orthorhombic intermetallic GaScBi2 [Ama2], on the lattice of GaAlBi2 by GGA-PBEsol (remark: doubtful) => electron effective mass m* 0.60 m₀
orthorhombic ruthenium tetraphosphide [C2221] by TASK => electron effective mass m* 0.33 m₀
trigonal ordered Cs0.5K0.5Te0.5Se0.5 [P3m1] by rSCAN => electron effective mass m* 0.36 m₀
trigonal CaSnTeO6 [P312], +3% uniaxial strain along [1-100] by GGA-PBEsol => electron effective mass m* 0.40 m₀
orthorhombic C4H12Ge [Pnma] by r2SCAN+D3(BJ) => electron effective mass m* 0.54 m₀
cubic potassium barium phosphide (KBaP) [F-43m], -2.4% biaxial strain in the (110) plane by GGA-PBEsol => electron effective mass m* 0.26 m₀
rhombohedral In4Al3As4P3 [R3m] by GGA-PBEsol => electron effective mass m* 0.05 m₀
Zr3HfO8 [Pmm2], +1.5% shear strain between [100] and [010] by GGA-PBEsol => electron effective mass m* 0.78 m₀
tetragonal carbon bisulfide [P42/mnm], at 2 GPa by HSE => electron effective mass m* 0.80 m₀
triclinic C14H12N2O4 [P-1] by sX-LDA (remark: doubtful) => electron effective mass m* 2.95 m₀
trigonal cesium mercury aluminum fluoride (CsHgAlF6) [P312] by OFR2 => electron effective mass m* 0.81 m₀
CH8N4O4S [P-1] by optB88-vdW (remark: doubtful) => electron effective mass m* 7.16 m₀
monoclinic Al7P6Sb [Cm] by GGA-PBEsol (remark: doubtful) => electron effective mass m* 0.32 m₀
cubic cesium gallium chloride (CsGaCl3) [Fm-3m] by DFT-LDA => electron effective mass m* 0.29 m₀
trigonal Ba3As2S8 [P-3m1], +0.75% biaxial strain in the (0001) plane by mBJ => electron effective mass m* 0.49 m₀
orthorhombic titanium(IV) oxide [Ama2], on the lattice of GeO2 by r²SCAN (remark: doubtful) => electron effective mass m* 1.50 m₀; vs expt.: unstrained TiO2 (anatase, I41/amd): electron mass = 1 m_e (single crystal)
monoclinic Na4MgSi2Se6 [C2] by LAK => electron effective mass m* 0.84 m₀
rhombohedral Sr2PI [R-3m] by r²SCAN => electron effective mass m* 0.45 m₀
α-cristobalite SiO2 [P41212], +2.25% shear strain between [001] and [100] by sX-LDA => electron effective mass m* 0.55 m₀; vs expt.: SiO2 (amorphous): electron mass = 0.5 m_e (film, tunnelling effective mass, thermally grown thin oxide, Fowler-Nordheim tunnelling)
triclinic C4H5N3O2 [P1], at 4 GPa by PBEsol+D3(BJ) (remark: doubtful) => electron effective mass m* 2.27 m₀
tetragonal strontium hafnium tin oxide (Sr3HfSnO7) [I4mm] by revTPSS => electron effective mass m* 0.41 m₀
monoclinic Ba2Zn2PSbO [Cm], on the lattice of Ba2Zn2PAsO by DFT-LDA (remark: doubtful: the gap is so narrow that the bands may be inverted) => electron effective mass m* 0.20 m₀
orthorhombic Tl2PdF3Br [Amm2], +2.25% shear strain between [001] and [100] by MS0 => electron effective mass m* 0.88 m₀
rhombohedral CsIH6 [R-3m] by GGA-PBEsol => electron effective mass m* 0.37 m₀
rhombohedral C3H12GaN [R3m], at 2 GPa by r2SCAN+D3(BJ) (remark: doubtful) => electron effective mass m* 1.78 m₀
rhombohedral strontium bismuth tin oxide (SrBi2SnO6) [R3] by LAK => electron effective mass m* 1.06 m₀
Au2CdGeS4 [Pmn21], +0.8% biaxial strain in the (100) plane by r²SCAN => electron effective mass m* 0.47 m₀
monoclinic zinc nitride (ZnN6) [C2] by optPBE-vdW (remark: doubtful) => electron effective mass m* 1.86 m₀
tetragonal cesium potassium indium bromide (CsK2InBr4) [I4/mmm], at 1 GPa by GLLB-SC => electron effective mass m* 0.54 m₀
trigonal magnesium cadmium mercury selenide (Mg3Cd2HgSe6) [P3m1], at 2 GPa by HSE => electron effective mass m* 0.15 m₀
cubic lithium barium cobalt hydride (LiBaCoH6) [F-43m] by GGA-PBEsol => electron effective mass m* 0.89 m₀
BaSrHfS4 [Cmmm], +1% biaxial strain in the (001) plane, other dimensions held by r²SCAN (remark: doubtful) => electron effective mass m* 0.28 m₀